First-principles data

optB88-vdW gives SrSi2 (space group Pnma) an average electron effective mass of 0.35 m0. DFT (PBE) gives Cd2Zn3S3Se2 (space group R3m) an average electron effective mass of 0.11 m0. r2SCAN meta-GGA gives the cadmium zinc gallium oxide CdZn2Ga2O6 (space group #160) an average electron effective mass of 0.21 m0. DFT (PBE) predicts that the sodium silver oxide NaAgO (space group #111) has an average electron effective mass of 0.42 m0. r²SCAN+D3(BJ) gives Ga4TeSe2S (space group #156) an average electron effective mass of 0.18 m0. DFT (PBEsol) predicts that Li4Ti2SiGeO10 (space group #115) ((001)-plane biaxial strain: +2.4%) has an average electron effective mass of 2.62 m0. DFT (PBEsol) predicts that Ga3AlAs2P2 (space group #8) has an average electron effective mass of 0.10 m0. LAK gives MgGeNP (space group #156) an average electron effective mass of 0.34 m0. DFT (PBE) gives Be2InN2Cl (space group #187) an average electron effective mass of 0.26 m0. mBJ gives the hafnium zirconium oxide Hf2Zr3O10 (space group #166) (at 2 GPa) an average electron effective mass of 1.32 m0. DFT (PBEsol) gives the lutetium titanium oxide Lu4Ti3O12 (space group #148) an average electron effective mass of 1.34 m0. r2SCAN meta-GGA gives the magnesium titanium oxide MgTiO3 (space group #8) (remark: doubtful) an average electron effective mass of 3.38 m0.